Calculated properties

Q: What does rVV10 give for monoclinic InSe?
A: The formation enthalpy is -0.47 eV/atom.
Measurements on InSe (rhombohedral, R3m) find a formation enthalpy of -118 kJ/mol, or -0.6115 eV/atom (298 K).

Task: estimate the RPA@r2SCAN result for tetragonal Al3Ir2Nb [No. 123].
Answer: formation enthalpy -0.77 eV/atom

Task: estimate the DFT (r2SCAN) result for Sc4RuCu2Zn [R-3m].
Answer: formation enthalpy -0.43 eV/atom

Q: What does DFT (PBEsol) give for tetragonal Zn2GeSiAs4 [No. 121]?
A: The formation enthalpy is -0.11 eV/atom.

Q: What does AM05 give for monoclinic NbAlSc2O7 [No. 12] (ordering with C2/m symmetry, 100% of pairs unlike) (remark: doubtful: it includes the strain energy of another functional's geometry)?
A: The formation enthalpy is -3.08 eV/atom.

Task: estimate the PET-OMAD-S (machine-learned potential) result for rhombohedral Al5GaInAs7 [No. 160].
Answer: formation enthalpy -0.37 eV/atom

Q: What does DFT (PBEsol) give for Pu3Cd [P4mm] (remark: doubtful)?
A: The formation enthalpy is -0.20 eV/atom.

Task: estimate the DFT (PBEsol) result for Sb2InSe4Cl [C2/m].
Answer: formation enthalpy -0.44 eV/atom

Task: estimate the SG4 result for AgLiAl2Te4 [I-4].
Answer: formation enthalpy -0.42 eV/atom

Q: What does hybrid DFT (HSE06) give for tetragonal GaNi9Sc2 [No. 123] (remark: doubtful)?
A: The formation enthalpy is -0.39 eV/atom.

Task: estimate the vdW-DF-C09 result for rhombohedral MoPbF6 [No. 148] (remark: doubtful: it includes the strain energy of another functional's geometry).
Answer: formation enthalpy -2.47 eV/atom

Q: What does PET-OMat-S (machine-learned potential) give for filled skutterudite Ru4CeSb12?
A: The formation enthalpy is -0.31 eV/atom.